{"compound": "NaSmP₄O₁₂", "space_group": "P2₁/c", "method": "r²SCAN", "nearest-neighbour bond length d(P–O) [Å]": 1.48, "nearest-neighbour bond length d(Na–O) [Å]": 2.36, "nearest-neighbour bond length d(Sm–O) [Å]": 2.36}
{"compound": "Na2BaTiSe4", "space_group": "I-42m", "method": "r2SCAN+rVV10", "nearest-neighbour bond length d(Ti–Se) [Å]": 2.39, "nearest-neighbour bond length d(Na–Se) [Å]": 2.81, "nearest-neighbour bond length d(Ba–Se) [Å]": 3.42}
{"compound": "BaTcH₉", "space_group": "P6₃/mmc", "method": "r²SCAN", "nearest-neighbour bond length d(Tc–H) [Å]": 1.64, "nearest-neighbour bond length d(Ba–H) [Å]": 2.77}
{"compound": "C₁₄H₁₂MnN₂O₄S", "space_group": "P-1", "method": "r2SCAN+rVV10", "nearest-neighbour bond length d(H–C) [Å]": 1.08, "nearest-neighbour bond length d(C–O) [Å]": 1.26, "nearest-neighbour bond length d(N–C) [Å]": 1.33, "nearest-neighbour bond length d(C–S) [Å]": 1.81, "nearest-neighbour bond length d(Mn–O) [Å]": 2.15}
{"compound": "IrPdGa₂", "space_group": "P4/mmm", "method": "r²SCAN", "nearest-neighbour bond length d(Ir–Ga) [Å]": 2.62, "nearest-neighbour bond length d(Pd–Ga) [Å]": 2.70}
{"compound": "Na₂Cd(SO₄)₂", "space_group": "C2/c", "method": "r²SCAN", "nearest-neighbour bond length d(S–O) [Å]": 1.47, "nearest-neighbour bond length d(Cd–O) [Å]": 2.25, "nearest-neighbour bond length d(Na–O) [Å]": 2.33}
{"compound": "CuSeS", "space_group": "Pmn2₁", "method": "r²SCAN", "nearest-neighbour bond length d(Se–S) [Å]": 2.19, "nearest-neighbour bond length d(Cu–S) [Å]": 2.43}
{"compound": "Cu₃B₇O₁₃I", "space_group": "F-43c", "method": "r2SCAN+U", "nearest-neighbour bond length d(B–O) [Å]": 1.43, "nearest-neighbour bond length d(Cu–O) [Å]": 2.02, "nearest-neighbour bond length d(Cu–I) [Å]": 3.00}
{"compound": "C6H12ClCuNO5", "space_group": "Cc", "method": "r2SCAN+rVV10", "nearest-neighbour bond length d(H–O) [Å]": 0.98, "nearest-neighbour bond length d(N–H) [Å]": 1.02, "nearest-neighbour bond length d(H–C) [Å]": 1.09, "nearest-neighbour bond length d(C–O) [Å]": 1.24, "nearest-neighbour bond length d(N–C) [Å]": 1.47, "nearest-neighbour bond length d(Cu–O) [Å]": 1.95}
{"compound": "Sc₃Zr₃RuTe₂", "space_group": "P-62m", "method": "r²SCAN", "nearest-neighbour bond length d(Sc–Ru) [Å]": 2.62, "nearest-neighbour bond length d(Zr–Te) [Å]": 3.00}
{"compound": "Y₂Fe₂Al₂C", "space_group": "C2/m", "method": "r²SCAN", "nearest-neighbour bond length d(Fe–C) [Å]": 1.88, "nearest-neighbour bond length d(Y–C) [Å]": 2.49, "nearest-neighbour bond length d(Fe–Al) [Å]": 2.50}
{"compound": "Ba3Ca12Mg", "space_group": "P4/mmm", "method": "r²SCAN", "minimum Ca–Ca interatomic distance [Å]": 3.61, "nearest-neighbour bond length d(Ca–Mg) [Å]": 3.61, "nearest-neighbour bond length d(Ba–Ca) [Å]": 3.99}
{"compound": "ZrPt₅Cu₂", "space_group": "I4/mmm", "method": "r²SCAN", "nearest-neighbour bond length d(Pt–Cu) [Å]": 2.62, "minimum Pt–Pt interatomic distance [Å]": 2.82, "nearest-neighbour bond length d(Zr–Pt) [Å]": 2.82}
{"compound": "FrTl3Cl4", "space_group": "Cmmm", "method": "r2SCAN+rVV10", "nearest-neighbour bond length d(Tl–Cl) [Å]": 3.15, "nearest-neighbour bond length d(Fr–Cl) [Å]": 3.39}
{"compound": "Zr₄Fe₂N", "space_group": "Fd-3m", "method": "r²SCAN", "nearest-neighbour bond length d(Zr–N) [Å]": 2.28, "nearest-neighbour bond length d(Zr–Fe) [Å]": 2.64}
{"compound": "YScPd₁₄", "space_group": "P4/mmm", "method": "r²SCAN", "minimum Pd–Pd interatomic distance [Å]": 2.77, "nearest-neighbour bond length d(Sc–Pd) [Å]": 2.81, "nearest-neighbour bond length d(Y–Pd) [Å]": 2.81}
{"compound": "Al₂Se₃", "space_group": "I4₁md", "method": "r2SCAN+rVV10", "nearest-neighbour bond length d(Al–Se) [Å]": 2.34}
{"compound": "Ca₂AuAs₂", "space_group": "C2/m", "method": "r²SCAN", "minimum As–As interatomic distance [Å]": 2.47, "nearest-neighbour bond length d(Au–As) [Å]": 2.52, "nearest-neighbour bond length d(Ca–As) [Å]": 2.93}
{"compound": "Sc2PtZn", "space_group": "Fm-3m", "method": "r²SCAN", "nearest-neighbour bond length d(Sc–Pt) [Å]": 2.86, "nearest-neighbour bond length d(Sc–Zn) [Å]": 2.86}
{"compound": "CaScGe", "space_group": "P4/nmm", "method": "r²SCAN", "nearest-neighbour bond length d(Sc–Ge) [Å]": 2.84, "nearest-neighbour bond length d(Ca–Ge) [Å]": 3.12}
{"compound": "Cs₃Ga₂As₃", "space_group": "P2₁/m", "method": "r2SCAN+rVV10", "nearest-neighbour bond length d(Ga–As) [Å]": 2.46, "nearest-neighbour bond length d(Cs–As) [Å]": 3.49}
{"compound": "LaCo₂In₉", "space_group": "P6/mmm", "method": "r²SCAN", "nearest-neighbour bond length d(Co–In) [Å]": 2.50, "nearest-neighbour bond length d(La–In) [Å]": 3.74}
{"compound": "Sr₂AuGa₇", "space_group": "P4mm", "method": "r²SCAN", "minimum Ga–Ga interatomic distance [Å]": 2.53, "nearest-neighbour bond length d(Au–Ga) [Å]": 2.57, "nearest-neighbour bond length d(Sr–Ga) [Å]": 3.33}
{"compound": "HfTi8", "space_group": "I4/mmm", "method": "r²SCAN", "minimum Ti–Ti interatomic distance [Å]": 2.86, "nearest-neighbour bond length d(Hf–Ti) [Å]": 2.96}
{"compound": "CaAu2Zn2In", "space_group": "P-3m1", "method": "r²SCAN", "nearest-neighbour bond length d(Au–Zn) [Å]": 2.59, "nearest-neighbour bond length d(Au–In) [Å]": 3.00, "nearest-neighbour bond length d(Ca–Zn) [Å]": 3.23}
{"compound": "AgZnIn", "space_group": "P3m1", "method": "r²SCAN", "nearest-neighbour bond length d(Ag–Zn) [Å]": 2.71, "nearest-neighbour bond length d(Zn–In) [Å]": 2.94}
{"compound": "Sr₃Ca₇Ag₄", "space_group": "C2/m", "method": "r²SCAN", "nearest-neighbour bond length d(Ca–Ag) [Å]": 3.08, "nearest-neighbour bond length d(Sr–Ag) [Å]": 3.33}
{"compound": "KNi(CO₃)₂", "space_group": "R-3", "method": "r2SCAN+U", "nearest-neighbour bond length d(C–O) [Å]": 1.28, "nearest-neighbour bond length d(Ni–O) [Å]": 2.03, "nearest-neighbour bond length d(K–O) [Å]": 2.70}
{"compound": "Y₂Pd₃CuGe₄", "space_group": "P-4m2", "method": "r²SCAN", "nearest-neighbour bond length d(Pd–Ge) [Å]": 2.43, "nearest-neighbour bond length d(Cu–Ge) [Å]": 2.49, "nearest-neighbour bond length d(Y–Ge) [Å]": 3.15}
{"compound": "BaZn₂V₂O₈", "space_group": "R-3", "method": "r²SCAN", "nearest-neighbour bond length d(V–O) [Å]": 1.66, "nearest-neighbour bond length d(Zn–O) [Å]": 2.06, "nearest-neighbour bond length d(Ba–O) [Å]": 2.95}
{"compound": "Ba₆AuP", "space_group": "P-31c", "method": "r²SCAN", "nearest-neighbour bond length d(Ba–P) [Å]": 3.19, "nearest-neighbour bond length d(Ba–Au) [Å]": 3.32}
{"compound": "Y3MgRhPt2Zn2", "space_group": "Amm2", "method": "r²SCAN", "nearest-neighbour bond length d(Rh–Zn) [Å]": 2.61, "nearest-neighbour bond length d(Mg–Rh) [Å]": 2.66, "nearest-neighbour bond length d(Y–Rh) [Å]": 2.71, "nearest-neighbour bond length d(Mg–Pt) [Å]": 2.78, "nearest-neighbour bond length d(Y–Pt) [Å]": 2.92}